{"formula": "CuAgGaBO₄", "sg": "I4̄, No. 82", "xc": "HSE06", "remark": "doubtful: the cell and its end members may not have kept one structure", "energy of mixing ΔE_mix (reference states: Ag₂GaBO₄ and Cu₂GaBO₄, both in space group I4̄) [meV/atom]": 6.666}